Simulation summary

crystal & theory & energy relative to the initial configuration [eV] \\
\hline
Si: the Si(001) surface with 2 N, 1 O and 1 H added, and 1 Si removed, structure b33868 & PBEsol & 0.80 \\
Al2O3: the α-Al2O3(0001) surface with 2 Cl and 2 H added, structure bb1125 & r²SCAN & -0.10 \\
HfO2: monoclinic HfO2 with 1 C and 2 N added, and 2 O removed, structure d1d0f7 & PBEsol & 0.12 \\
AlN: AlN with 1 O and 2 Si added, and 2 Al removed, in charge state −2, structure faf9a9 & PBEsol & -1.55 \\
GaN: the GaN(10−10) surface with 1 O and 3 H added, structure 7ec273 & PBEsol & -0.21 \\
MgO: MgO with 2 B and 1 C added, and 1 Mg removed, in charge state −2, structure ec7ca0 & PBEsol & -1.58 \\
MoS2: monolayer MoS2 with 2 Ni and 1 Re added, and 1 Mo and 1 S removed, structure 61f67a & r²SCAN & -0.18 \\
Ru: the Ru(0001) surface with 4 Cl added, structure 1875dd & PBEsol & -3.30 \\
SiC: 4H-SiC with 1 Al and 2 C added, and 2 Si removed, in charge state −1, structure 827f77 & PBEsol & 0.48 \\
WS2: monolayer WS2 with 4 O added and 1 S removed, structure e621c4 & PBEsol & -0.82 \\
ZrO2: monoclinic ZrO2 with 2 Al and 1 Cl added, and 2 Zr removed, in charge state −1, structure a9ac35 & PBEsol & -0.08 \\
In2O3: In2O3 with 2 F and 1 H added, in charge state −1, structure 8f7739 & r²SCAN & 0.09 \\
SiO2: α-quartz with 1 Al and 1 H added, and 2 O and 1 Si removed, in charge state +2, structure 74e4de & PBEsol & -2.08 \\
Ge: germanium with 2 C and 1 P added, and 4 Ge removed, in charge state +1, structure 2e04db & r²SCAN & -0.57 \\